Calculated properties

At the HISS level, non-defect Ge–Ge bond near the interface of Ge(001) covered by GeO₂ (1.1 Å into the Ge from interface 1, at a site bonded to 3 Ge + 1 O, Fermi level at the VBM of Ge) (remark: one site in one model; not checked against measurements) shows an E_form in charge state q = 0, referenced to the as-built neutral configuration of 0.00 eV. At the harmonic transition-state theory on optB88-vdW//rev-vdW-DF2 level, the surface reaction cyclo[C(CH₂CH₃)CH₂CH₂CH₂CH₂](ads) → cyclo[C(CH₂CH₃)CH₂CH₂CH₂CH](ads) + H(ads) on Ru(101̄1) (remark: the same calculation in rev-vdW-DF2 missed its lab check on barriers) shows a 200 °C forward rate constant, log10(k/s⁻¹) of 12.9, a 300 °C forward rate constant, log10(k/s⁻¹) of 12.9, a 400 °C forward rate constant, log10(k/s⁻¹) of 12.9 and a log10 of the reverse rate constant in s⁻¹ at 300 °C, per site at unit coverages of 6.2. At the DFT (PBEsol) level, MgAu₂Ga in P6₃/mmc (remark: not checked against measurements) shows a ballistic conductance per unit area across the (0001) plane of 0.365 ×10¹⁵ S/m², a ballistic conductance per unit area across the (101̄0) plane of 0.625 ×10¹⁵ S/m², a ballistic conductance per unit area across the (112̄0) plane of 0.598 ×10¹⁵ S/m², a ballistic conductance per unit area across the (101̄1) plane of 0.598 ×10¹⁵ S/m² and a mean ballistic G/A, averaged over all planes of 0.545 ×10¹⁵ S/m². At the rev-vdW-DF2 level, the (100) surface of Pt2Si in I4/mmm (axes: 4.0 × 4.0 × 6.0 Å) (remark: not checked against measurements) shows a surface energy per unit area of 1.8 J/m^2. At the ωB97X-D3(BJ) level, gaseous Co(CO)(NO)(NCMe)⁺ (doublet, cation of: (acetonitrile)(carbonyl)(nitrosyl)cobalt) shows a Hirshfeld spin population on the nitrosyl ligand of -0.86 and a Hirshfeld spin population on the acetonitrile ligand of 0.03. At the harmonic transition-state theory on rev-vdW-DF2 level, the elementary step TiBr₂* + H* → TiBr* + HBr* on N/Ti-terminated TiN(100) (remark: this method missed its lab check on barriers; freeing the products takes more than this barrier; probably too high; only an estimate, as no saddle converged; a reactant or product has no intact minimum) shows a log₁₀(k1/s⁻¹), forward step, per site with θ = 1 for each adsorbed reactant, T = 200 °C of -12.9, a log₁₀(k1/s⁻¹), forward step, per site with θ = 1 for each adsorbed reactant, T = 300 °C of -8.1 and a log₁₀(k1/s⁻¹), forward step, per site with θ = 1 for each adsorbed reactant, T = 400 °C of -4.8. At the r2SCAN+rVV10 on rescaled PBEsol geometries level, the ledge along [11̄0] on the (110)-oriented surface of molybdenum in Im3̄m (obtained from the unreconstructed stepped (9 9 2̄) surface with single-layer steps and 14.1 Å terraces) (remark: this method missed its lab check) shows a step formation energy E_step per unit cell along the step of 864 meV and a step formation energy β per unit length of 194.1 meV/Å. According to r2SCAN meta-GGA, an In atom (bonded to 5 O and 1 H; to 6 O without the defect; 1.94 Å from the defect) at an O vacancy holding two H (charge 0; as two H on metals; the missing O was bonded to 1 In and 2 Ga; nearest metals Ga at 1.9 Å, Ga at 2.0 Å, In at 2.3 Å, In at 3.2 Å and Ga at 3.2 Å) in amorphous indium gallium oxide with an atomic In:Ga ratio of 3:1 (remark: such values missed their lab check, which had only other elements; a learned potential made the glass) has a ¹¹⁵In NMR quadrupolar coupling parameter C_Q of -169 MHz and an asymmetry parameter η of the electric field gradient tensor of 0.84. At the rev-vdW-DF2 level, the band of the N-H stretch of hydrogen-bonded NH2 bonded to Al (one mode per cell) at the reacting site after the step N-H* + SiMe3(NMe2) → N-SiMe3* + HNMe2 on (NH₂ + H)/AlN(101̄0) at full coverage (one NH₂ atop each surface Al, one H atop each surface N) (slab model with a cell area of 0.9 nm²) (remark: not checked against measurements; the product may have lower forms) shows an absolute IR intensity A per cell (E-field perpendicular to the surface) of 0.8 km/mol. At the HSE06 ΔSCF on HSE06+D3(BJ) geometries level, a Hf atom (bonded to 5 O at 1.96 to 2.11 Å; 3.3 Å from the defect's centre; 2.1 Å into the amorphous HfO2 from the interface) at an O dangling bond (backed by one Hf) (charge +1; 2.4 Å into the amorphous HfO2 from the interface) in a stack of a-HfO₂ on monolayer MoS₂ (remark: atoms' shifts narrowly missed their lab check; one small model of the interface; atoms move off their sites; the frozen core made Hf's shifts 21% too large in test molecules) shows a ΔBE(Hf 4f) vs. the interior mean of defect-free amorphous HfO₂ of -0.16 eV. According to RPBE + transition-state theory with r2SCAN vibrations, substitutional Al on the Nb sublattice paired with a single Nb vacancy in niobium trialuminide in I4/mmm (D0_22 structure) (remark: the same calculation in r2SCAN missed its lab check on diffusion in compounds) has a log10 of the basal-plane defect diffusion coefficient in cm²/s at 300 °C of -38.6. According to harmonic transition-state theory on rev-vdW-DF2, the reaction cyclo[CH(SiCl2)CHCHCHCH]* → (Cp)* + SiCl2* on Si-terminated ZrSi2(021) (axes c < a < b) (remark: this method missed its lab check on barriers) has a 200 °C forward rate constant, log10(k/s⁻¹) of 7.7, a 300 °C forward rate constant, log10(k/s⁻¹) of 8.7, a 400 °C forward rate constant, log10(k/s⁻¹) of 9.4 and a log10 of the reverse rate constant in s⁻¹ at 300 °C, per site at unit coverages of 4.9. According to r2SCAN+rVV10, the short-circuited W(110)/Pca2_1-Hf₀.₅Zr₀.₅O₂(001)/W(110) heterostructure (8 cation planes thick, ordered alloy, bcc W strained to fit the film, abrupt single-domain model, polarization counted from cubic fluorite, polarized from bottom to top, with one O moved from the film's outermost layer into the electrode at the top interface, one per 79 Å², neutral cell, planes counted from the interface that the polarization points away from) (remark: not checked against measurements) has a layer-resolved density of states at EF for cation layer 7 of 0.0074 per eV per cation and a layer-resolved density of states at EF for cation layer 8 of 0.17 per eV per cation. According to LAK ΔSCF on r2SCAN geometries, an O atom (bonded to 2 Hf at 2.06 to 2.18 Å and 1 W at 2.09 Å; 2.0 Å from the defect's centre; 2.1 Å into the orthorhombic Hf0.5Zr0.5O2 from the electrode's outer plane that the polarization points away from) at an O vacancy (3.9 Å into the orthorhombic Hf0.5Zr0.5O2 from the electrode's outer plane that the polarization points away from) in a stack of orthorhombic Hf₀.₅Zr₀.₅O₂ sandwiched between W(001) electrodes with 6.0 additional O atoms/nm² (remark: atoms' shifts narrowly missed their lab check; one small model of the interface; the stack has a lower, rebuilt form; includes a wider rearrangement of the stack; the oxide's binding energies are probably too high) has an O 1s BE (vs. EF, calibrated to one measured line) of 529.99 eV. At the B2GP-PLYP-D3(BJ)//ωB97X-D3(BJ) level, the gas-phase dissociative electron attachment e⁻ + AlCl2(OMe) → AlCl(OMe)⁻ + Cl (remark: not checked against measurements) shows a 0 K thermochemical limit for the reaction of 3.12 eV. At the optB88-vdW//rev-vdW-DF2 level, the reaction Ti(CH3)2Cl2* + H* → Ti(CH3)Cl2* + CH4* on Al-terminated Al3Ti(110) (remark: the same calculation in rev-vdW-DF2 missed its lab check) shows an activation energy relative to the separately adsorbed reactants of 0.96 eV. At the ωB97X-D3(BJ) level, gaseous W(NHSi(OSiH3)3)F5 shows a permanent electric dipole moment (μ) of 3.18 D. According to r2SCAN meta-GGA, B migration by the interstitial mechanism in rock-salt TaC in Fm-3m (path: the lowest for long-range travel) (remark: not checked against measurements) has an Em of 1.28 eV. At the r2SCAN meta-GGA level, an O atom (bonded to 2 In, 1 Ga and 1 Zn; 3.69 Å from the defect) at an O vacancy holding two H (charge 0; as two H on metals; the missing O was bonded to 3 In and 1 Zn; nearest metals In at 2.1 Å, Zn at 2.3 Å, In at 2.5 Å, In at 2.6 Å and Zn at 3.4 Å) in a-In–Ga–Zn–O with cation ratio In:Ga:Zn = 1:1:2 (remark: not checked against measurements; a learned potential made the glass; includes a lasting rearrangement of the glass; with the core hole its sign may differ) shows an initial-state ΔBE(O 1s) vs. the O mean in the defect-free film of 0.20 eV and an O 1s binding energy shift in the initial-state approximation, relative to the same atom without the defect of 0.00 eV. According to PBEsol + non-self-consistent spin-orbit coupling on rescaled r2SCAN geometries, a self-supporting film (orientation (110), thickness 0.7 nm) of niobium in Im3̄m (3-layer slab at 300 K, current in the [001] direction) (remark: not checked against measurements) has a ballistic conductance per unit width of 16.0 G₀/nm, a ballistic conductance normalised to cross-sectional area of 1.78 ×10¹⁵ S/m², a ballistic conductance per unit area relative to bulk of 0.900 and an electrical conductivity normalized to the bulk value for the same constant relaxation time of 0.872. At the harmonic transition-state theory on RPBE//rev-vdW-DF2 level, the bond-breaking step that turns adsorbed BBB into adsorbed B2 plus boron adatom on Al/Sc-terminated Al₃Sc(111) (remark: the surface itself rearranges) shows a 200 °C forward rate constant, log10(k/s⁻¹) of 3.7, a 300 °C forward rate constant, log10(k/s⁻¹) of 5.4 and a 400 °C forward rate constant, log10(k/s⁻¹) of 6.5. According to rev-vdW-DF2, SiFI3 adsorbed on Ni-terminated δ-Ni2Si(100) (axes b < a < c) (remark: this method missed its lab check on binding energies) has a ΔG_ads (harmonic approximation, 200 °C, 10 Pa) of -0.42 eV, a ΔG_ads (harmonic approximation, 300 °C, 10 Pa) of -0.15 eV and a ΔG_ads (harmonic approximation, 400 °C, 10 Pa) of 0.12 eV. At the LAK on r2SCAN geometries level, a Ga atom (bonded to 4 O; 3.77 Å from the defect) at interstitial H (charge -1; as H on metal; nearest metals Ga at 1.5 Å, In at 2.3 Å, In at 2.9 Å, In at 3.1 Å and In at 3.3 Å) in a-In–Ga–Zn–O with cation ratio In:Ga:Zn = 2:1:1 (remark: such values missed their lab check; a learned potential made the glass; usually not the lowest form at this charge; includes a lasting rearrangement of the glass) shows a nuclear quadrupole coupling constant C_Q of ⁷¹Ga of 11.4 MHz. According to r2SCAN+rVV10 with PBEsol's Born charges and ε∞, rutile TiO2 with 1 Al for Ti and 1 Ta for Ti in 8 formula units (lowest arrangement found, (110) film at 0% biaxial strain, space group Cm, the ideal rutile cell's axes a ≤ b, single domain at 0 K and fixed strain) (remark: this method missed its lab check; for one orientation of the dopants; the cell is polar, so this may be a frozen ferroelectric's response; undoped rutile TiO2 comes out much too soft) has an average static dielectric constant of 107, a zero-frequency dielectric constant for E ⊥ film plane of 143, an εs along a of 114, a static κ along the b axis of 114 and a static dielectric constant along c of 91.4.